Computed values

r2SCAN+rVV10 run on Ti5Te8 (C2/m) finished: B_0 = 51 GPa
r2SCAN run on rhombohedral F6 Rh1 Y1 (R3̄) finished: B_0 = 17 GPa
r2SCAN run on orthorhombic Co2 Sc2 Si1 (Immm) finished: B_0 = 124 GPa
r2SCAN+rVV10 run on monoclinic Fe1 Ta1 Te2 (Cm) finished: B_0 = 46 GPa